{"formula": "the gas-phase reaction BCl2(NEt2) → BCl(NEt2) + Cl", "xc": "CCSD(T)//PBE0-D3(BJ)", "remark": "not checked against measurements", "bond-breaking enthalpy at 298 K [kJ mol⁻¹]": 498.4}